Calculated properties

Task: estimate the rev-vdW-DF2 result for the (11-20) surface of RhPd [P3m1] (9.5 Å film).
Answer: work function 5.11 eV

Q: What does HSE06 give for the (100) surface of SrPdAgAs2 [P4/nmm] (6.6 Å film)?
A: The work function is 4.36 eV.

Q: What does r2SCAN give for the (110) face of FeCoPt₄Ni₄ [P4mm] (3.8 Å film)?
A: The work function is 5.11 eV.

Task: estimate the PBEsol result for the (110) face of AgCu₅ [Amm2] (6.7 Å film).
Answer: work function 4.42 eV

Task: estimate the HSEsol result for the (112̄0) face of TiVC₂ [P6₃/mmc] (6.0 Å film).
Answer: work function 3.81 eV

Task: estimate the PBEsol result for the (100) surface of MnNiCu2 [I4/mmm] (7.0 Å film).
Answer: work function 4.51 eV

Q: What does r2SCAN give for the (001) surface of ZrTiSi [I4/mmm] (14.7 Å film)?
A: The work function is 3.24 eV.

Task: estimate the WC result for the (001) face of Fe₂Al₃ [I4/mmm] (7.1 Å film).
Answer: work function 3.09 eV

Task: estimate the HISS+SOC result for the (100) face of LaAu₂GaSn [P4/nmm] (4.5 Å film).
Answer: work function 3.73 eV

Task: estimate the r²SCAN+SOC result for the (110) face of BaCa₂Mg [P4mm] (8.7 Å film).
Answer: work function 2.62 eV

Task: estimate the r²SCAN+D3(BJ) result for the (110) surface of Ti4CO [I41md] (7.4 Å film).
Answer: work function 3.32 eV

Q: What does r2SCAN give for the (010) face of MnFe₃Co₂ [Cmmm] (11.9 Å film)?
A: The work function is 4.76 eV.

Q: What does HSE06 give for the (001) face of Mg₃Pd₃Ga₂ [Cmcm] (6.5 Å film)?
A: The work function is 4.27 eV.

Q: What does PBEsol give for the (110) face of PtAuAg₂ [Pmm2] (9.2 Å film) (remark: doubtful: the k-mesh, or the interpolation on it, may be too coarse)?
A: The work function is 5.09 eV.

Task: estimate the PBEsol result for the (001) face of CrIr₂ [Cmcm] (10.6 Å film).
Answer: work function 5.29 eV

Q: What does LDA give for the neutral niobium vacancy (10-fold site) in a sheet of Nb₃Se₂ (45-atom cell)?
A: The work function is 4.37 eV.

Task: estimate the PBEsol result for the (100) surface of TiCoPtGa [I-4m2] (7.7 Å film).
Answer: work function 4.35 eV

Q: What does HSE06 give for the (101̄0) face of YbNiAl [P6̄2m] (17.1 Å film)?
A: The work function is 2.74 eV.

Task: estimate the PBEsol result for the (100) face of ordered Hf₀.₅Ti₀.₅N [C2/m] (4.6 Å film).
Answer: work function 3.88 eV

Q: What does r2SCAN give for a (100) slab of Ag₈Cu (about 9 Å thick ({731} on the underlying cubic axes), with Zn for the outermost Ag)?
A: The work function is 4.13 eV.

Q: What does LDA give for the (110) face of MgScRhPt [F4̄3m] (8.9 Å film)?
A: The work function is 4.39 eV.

Task: estimate the mBEEF result for an atomically thin sheet of ordered Zr₀.₂₅Ti₀.₇₅Te₂.
Answer: work function 5.17 eV

Q: What does HSE06 give for the (001) surface of MgTi4N5 [Immm] (14.9 Å film)?
A: The work function is 3.16 eV.

Q: What does r2SCAN give for a neutral Zr vacancy in a sheet of HfZrS2Te2 (36-atom cell)?
A: The work function is 5.75 eV.

Q: What does HSE06 give for the (110) face of TiTaW₂ [F4̄3m] (6.7 Å film)?
A: The work function is 4.84 eV.

Q: What does HSE06 give for an atomically thin sheet of MoVSeTe₃ [C2/m] (4 layers)?
A: The work function is 5.03 eV.

Task: estimate the HSE12 result for the (101̄0) face of Sc₃Ga₄Ge₂ [P6̄2m] (17.8 Å film).
Answer: work function 3.54 eV

Q: What does optB86b-vdW give for the (101̄0) face of LaPtPdIn [P6₃mc] (8.0 Å film)?
A: The work function is 3.68 eV.

Q: What does r2SCAN give for the (110) face of LaY₅Al₄ [P4/mmm] (10.0 Å film)?
A: The work function is 3.25 eV.

Task: estimate the HISS result for a (110) slab of HfCu₂In (about 9 Å thick, with Au for the outermost Cu).
Answer: work function 4.93 eV

Task: estimate the HSE06 result for a (0001) slab of MgAg₃In₃ (about 11 Å thick (on the ordered crystal's own axes)) (remark: doubtful: this k-mesh is coarse for a metal).
Answer: work function 3.89 eV

Task: estimate the LDA result for a (100) slab of Au₃Ag₈ (about 9 Å thick ({510} on the underlying cubic axes)).
Answer: work function 4.50 eV